DFT results

crystal	system	functional	remark	result
Tc + Lu system (two neutral atoms in free space)	Φ = V/VC, with VC the bare-nucleus Coulomb repulsion, lowest electronic state found	scalar-relativistic r2SCAN	not checked against measurements; r2SCAN's free Tc atom has a configuration that isn't the lowest in CCSD(T)	Coulomb screening function at an internuclear distance of 1.8 Å 6.33e-06; Coulomb screening function at an internuclear distance of 2 Å -9.13e-05
an isolated pair of neutral V and Pt atoms	lowest electronic state found, the interaction energy over the bare nuclei's repulsion	scalar-relativistic r2SCAN	not checked against measurements	Coulomb screening function at an internuclear distance of 0.3 Å 0.116; Coulomb screening function at an internuclear distance of 0.35 Å 0.0902; Coulomb screening function at an internuclear distance of 0.4 Å 0.0703; Coulomb screening function at an internuclear distance of 0.45 Å 0.0555; Coulomb screening function at an internuclear distance of 0.5 Å 0.0445; Coulomb screening function at an internuclear distance of 0.6 Å 0.0293
Ne + Os system (two neutral atoms in free space)	Φ = V/VC, with VC the bare-nucleus Coulomb repulsion, lowest electronic state found	scalar-relativistic r2SCAN	not checked against measurements	Coulomb screening function at an internuclear distance of 0.6 Å 0.0332; Coulomb screening function at an internuclear distance of 0.7 Å 0.0220; Coulomb screening function at an internuclear distance of 0.8 Å 0.0150
an isolated pair of neutral Ti and Mn atoms	lowest electronic state found, the interaction energy over the bare nuclei's repulsion	scalar-relativistic r2SCAN	not checked against measurements	Coulomb screening function at an internuclear distance of 0.5 Å 0.0648; Coulomb screening function at an internuclear distance of 0.6 Å 0.0400; Coulomb screening function at an internuclear distance of 0.7 Å 0.0246
Mn + Mo system (two neutral atoms in free space)	Φ = V/VC, with VC the bare-nucleus Coulomb repulsion, lowest electronic state found	scalar-relativistic r2SCAN	not checked against measurements	Coulomb screening function at an internuclear distance of 1.2 Å 0.00249; Coulomb screening function at an internuclear distance of 1.3 Å 0.00146; Coulomb screening function at an internuclear distance of 1.4 Å 0.000790; Coulomb screening function at an internuclear distance of 1.5 Å 0.000392; Coulomb screening function at an internuclear distance of 1.6 Å 0.000176; Coulomb screening function at an internuclear distance of 1.8 Å 2.52e-05
S + Sr system (two neutral atoms in free space)	Φ = V/VC, with VC the bare-nucleus Coulomb repulsion, lowest electronic state found	scalar-relativistic r2SCAN	not checked against measurements	Coulomb screening function at an internuclear distance of 1.1 Å 0.0102; Coulomb screening function at an internuclear distance of 1.2 Å 0.00730; Coulomb screening function at an internuclear distance of 1.3 Å 0.00525; Coulomb screening function at an internuclear distance of 1.4 Å 0.00377; Coulomb screening function at an internuclear distance of 1.5 Å 0.00264; Coulomb screening function at an internuclear distance of 1.6 Å 0.00178
Cu + Rb system (two neutral atoms in free space)	Φ = V/VC, with VC the bare-nucleus Coulomb repulsion, lowest electronic state found	scalar-relativistic r2SCAN	not checked against measurements	Coulomb screening function at an internuclear distance of 0.25 Å 0.176; Coulomb screening function at an internuclear distance of 0.3 Å 0.138; Coulomb screening function at an internuclear distance of 0.35 Å 0.107; Coulomb screening function at an internuclear distance of 0.4 Å 0.0849; Coulomb screening function at an internuclear distance of 0.45 Å 0.0686; Coulomb screening function at an internuclear distance of 0.5 Å 0.0555
Cr + Tc system (two neutral atoms in free space)	Φ = V/VC, with VC the bare-nucleus Coulomb repulsion, lowest electronic state found	scalar-relativistic r2SCAN	not checked against measurements	Coulomb screening function at an internuclear distance of 0.6 Å 0.0386; Coulomb screening function at an internuclear distance of 0.7 Å 0.0248; Coulomb screening function at an internuclear distance of 0.8 Å 0.0156
Ar + Pt system (two neutral atoms in free space)	Φ = V/VC, with VC the bare-nucleus Coulomb repulsion, lowest electronic state found	scalar-relativistic r2SCAN	not checked against measurements; lacks spin-orbit coupling, which matters here	Coulomb screening function at an internuclear distance of 1.6 Å 0.000661; Coulomb screening function at an internuclear distance of 1.8 Å 0.000239; Coulomb screening function at an internuclear distance of 2 Å 7.22e-05; Coulomb screening function at an internuclear distance of 2.2 Å 2.74e-05; Coulomb screening function at an internuclear distance of 2.4 Å 2.97e-05; Coulomb screening function at an internuclear distance of 2.6 Å 7.08e-06
Al + Cs system (two neutral atoms in free space)	Φ = V/VC, with VC the bare-nucleus Coulomb repulsion, lowest electronic state found	scalar-relativistic r2SCAN	not checked against measurements	Coulomb screening function at an internuclear distance of 0.6 Å 0.0463; Coulomb screening function at an internuclear distance of 0.7 Å 0.0331; Coulomb screening function at an internuclear distance of 0.8 Å 0.0237; Coulomb screening function at an internuclear distance of 0.9 Å 0.0175; Coulomb screening function at an internuclear distance of 1 Å 0.0134; Coulomb screening function at an internuclear distance of 1.1 Å 0.0105
Se + Os system (two neutral atoms in free space)	Φ = V/VC, with VC the bare-nucleus Coulomb repulsion, lowest electronic state found	scalar-relativistic r2SCAN	not checked against measurements	Coulomb screening function at an internuclear distance of 0.35 Å 0.0831; Coulomb screening function at an internuclear distance of 0.4 Å 0.0650; Coulomb screening function at an internuclear distance of 0.45 Å 0.0516; Coulomb screening function at an internuclear distance of 0.5 Å 0.0410; Coulomb screening function at an internuclear distance of 0.6 Å 0.0257; Coulomb screening function at an internuclear distance of 0.7 Å 0.0167
an isolated pair of neutral Ca and Nb atoms	lowest electronic state found, the interaction energy over the bare nuclei's repulsion	scalar-relativistic r2SCAN	not checked against measurements	Coulomb screening function at an internuclear distance of 0.25 Å 0.185; Coulomb screening function at an internuclear distance of 0.3 Å 0.147; Coulomb screening function at an internuclear distance of 0.35 Å 0.119; Coulomb screening function at an internuclear distance of 0.4 Å 0.0935; Coulomb screening function at an internuclear distance of 0.45 Å 0.0751; Coulomb screening function at an internuclear distance of 0.5 Å 0.0615
Li + C system (two neutral atoms in free space)	Φ = V/VC, with VC the bare-nucleus Coulomb repulsion, lowest electronic state found	scalar-relativistic r2SCAN	not checked against measurements	Coulomb screening function at an internuclear distance of 0.6 Å 0.0835; Coulomb screening function at an internuclear distance of 0.7 Å 0.0625; Coulomb screening function at an internuclear distance of 0.8 Å 0.0484; Coulomb screening function at an internuclear distance of 0.9 Å 0.0375; Coulomb screening function at an internuclear distance of 1 Å 0.0280; Coulomb screening function at an internuclear distance of 1.1 Å 0.0199
B + P system (two neutral atoms in free space)	Φ = V/VC, with VC the bare-nucleus Coulomb repulsion, lowest electronic state found	scalar-relativistic r2SCAN	not checked against measurements	Coulomb screening function at an internuclear distance of 0.3 Å 0.232; Coulomb screening function at an internuclear distance of 0.35 Å 0.190; Coulomb screening function at an internuclear distance of 0.4 Å 0.155; Coulomb screening function at an internuclear distance of 0.45 Å 0.127; Coulomb screening function at an internuclear distance of 0.5 Å 0.104; Coulomb screening function at an internuclear distance of 0.6 Å 0.0730
Mg + Lu system (two neutral atoms in free space)	Φ = V/VC, with VC the bare-nucleus Coulomb repulsion, lowest electronic state found	scalar-relativistic r2SCAN	not checked against measurements	Coulomb screening function at an internuclear distance of 0.25 Å 0.166; Coulomb screening function at an internuclear distance of 0.3 Å 0.127; Coulomb screening function at an internuclear distance of 0.35 Å 0.0979; Coulomb screening function at an internuclear distance of 0.4 Å 0.0773; Coulomb screening function at an internuclear distance of 0.45 Å 0.0620; Coulomb screening function at an internuclear distance of 0.5 Å 0.0501
B + Mo system (two neutral atoms in free space)	Φ = V/VC, with VC the bare-nucleus Coulomb repulsion, lowest electronic state found	scalar-relativistic r2SCAN	not checked against measurements	Coulomb screening function at an internuclear distance of 1.5 Å -6.45e-05; Coulomb screening function at an internuclear distance of 1.6 Å -0.000681
an isolated pair of neutral Ir and Au atoms	lowest electronic state found, the interaction energy over the bare nuclei's repulsion	scalar-relativistic r2SCAN	not checked against measurements; lacks spin-orbit coupling, which matters here	Coulomb screening function at an internuclear distance of 2 Å 7.16e-06; Coulomb screening function at an internuclear distance of 2.2 Å -4.77e-05; Coulomb screening function at an internuclear distance of 2.4 Å -6.78e-05
an isolated pair of neutral F and Al atoms	lowest electronic state found, the interaction energy over the bare nuclei's repulsion	scalar-relativistic r2SCAN	not checked against measurements	Coulomb screening function at an internuclear distance of 1.4 Å -0.00450
an isolated pair of neutral Rb and Tc atoms	lowest electronic state found, the interaction energy over the bare nuclei's repulsion	scalar-relativistic r2SCAN	not checked against measurements; r2SCAN's free Tc atom has a configuration that isn't the lowest in CCSD(T)	Coulomb screening function at an internuclear distance of 1 Å 0.00852; Coulomb screening function at an internuclear distance of 1.1 Å 0.00598; Coulomb screening function at an internuclear distance of 1.2 Å 0.00421; Coulomb screening function at an internuclear distance of 1.3 Å 0.00299; Coulomb screening function at an internuclear distance of 1.4 Å 0.00213; Coulomb screening function at an internuclear distance of 1.5 Å 0.00149
Zn + Ta system (two neutral atoms in free space)	Φ = V/VC, with VC the bare-nucleus Coulomb repulsion, lowest electronic state found	scalar-relativistic r2SCAN	not checked against measurements	Coulomb screening function at an internuclear distance of 0.35 Å 0.0857; Coulomb screening function at an internuclear distance of 0.4 Å 0.0659; Coulomb screening function at an internuclear distance of 0.45 Å 0.0518; Coulomb screening function at an internuclear distance of 0.5 Å 0.0413; Coulomb screening function at an internuclear distance of 0.6 Å 0.0264; Coulomb screening function at an internuclear distance of 0.7 Å 0.0167
Sb + Xe system (two neutral atoms in free space)	Φ = V/VC, with VC the bare-nucleus Coulomb repulsion, lowest electronic state found	scalar-relativistic r2SCAN	not checked against measurements	Coulomb screening function at an internuclear distance of 2.4 Å 0.000167; Coulomb screening function at an internuclear distance of 2.6 Å 0.000119; Coulomb screening function at an internuclear distance of 2.8 Å 9.14e-05; Coulomb screening function at an internuclear distance of 3 Å 5.47e-05; Coulomb screening function at an internuclear distance of 3.25 Å 2.77e-05; Coulomb screening function at an internuclear distance of 3.5 Å 1.31e-05
Hf + Pt system (two neutral atoms in free space)	Φ = V/VC, with VC the bare-nucleus Coulomb repulsion, lowest electronic state found	scalar-relativistic r2SCAN	not checked against measurements	Coulomb screening function at an internuclear distance of 1 Å 0.00348
an isolated pair of neutral Si and Fe atoms	lowest electronic state found, the interaction energy over the bare nuclei's repulsion	scalar-relativistic r2SCAN	not checked against measurements	Coulomb screening function at an internuclear distance of 1.8 Å -0.000537; Coulomb screening function at an internuclear distance of 2 Å -0.000977
Co + Hg system (two neutral atoms in free space)	Φ = V/VC, with VC the bare-nucleus Coulomb repulsion, lowest electronic state found	scalar-relativistic r2SCAN	not checked against measurements	Coulomb screening function at an internuclear distance of 0.8 Å 0.0117; Coulomb screening function at an internuclear distance of 0.9 Å 0.00800